DFT results

At the r²SCAN level, CdHgZn2S4 (Cm, monoclinic) (-0.75% [010] uniaxial strain) (remark: without LO-TO splitting) shows a highest optical phonon frequency at Γ of 318 1/cm.

According to B3PW91, Na3CrH6 (R-3, rhombohedral) has a total magnetic moment per atom of 0.3 μB/atom.